- InGa5Sb3As3 (Pmm2): DFT-r2SCAN V/N 26.7 Å³ per atom
- ordered Cd$_{0.5}$Zn$_{0.5}$O (I4$_{1}$/amd), external pressure of 5 GPa: DFT-r2SCAN V/N 11.2 Å³ per atom
- LiAgC$_{2}$ (P-6m2), under biaxial strain of -1.5% in the (0001) plane: DFT-HSE06 V/N 16.4 Å³ per atom
- FeCl$_{2}$F$_{6}$ (R-3), external pressure of 6 GPa: r²SCAN+D3(BJ) V/N 12.5 Å³ per atom